LaAsO3(001) (space group P21/m) by r²SCAN → surface energy 0.55 J/m2
MgAgAl(211) (space group Amm2) by r²SCAN → surface energy 0.98 J/m2
Zr3Ru3Ge2B (space group P-62m), (0001) surface by r²SCAN → surface energy 2.44 J/m2
CuSbS3 (space group P21/c), neutral V_Sb center by r2SCAN+rVV10 (remark: unsure) → change of the net moment by a vacancy 0.00 μB
ZnBeS2 (space group I-42d) by r²SCAN → magnetic moment 0.00 μB/atom
RhPtBeZn (space group F-43m) by r²SCAN → formation energy -0.60 eV/atom
HfPtZn2 (space group F-43m) by r²SCAN → formation energy -0.61 eV/atom
SrPd2Ga3(100) (space group Cmcm) by r²SCAN (remark: on the SrGa side of (100), S next to Sr, H to Ga and Sr) → energy of H2S's fragments side by side in r2SCAN -1.90 eV